DFT results

HSE06 on r2SCAN geometries run on aminated monoclinic HfO2(001), with 3.8 bridging NH2 and 3.8 bridging OH per nm², then modified (NH2 replaced by Br: 2.8 per nm²), recoil ejection of Br from the surface, kick along the outward normal to the Br atom, which has 2 Br-Hf bonds to the surface and lies 0.15 Å below the highest atom, 1.06 nm² cell at 0 K (remark: not checked against measurements) finished: frozen-atom removal energy (to take neutral Br far away with every atom frozen) = 4.79 eV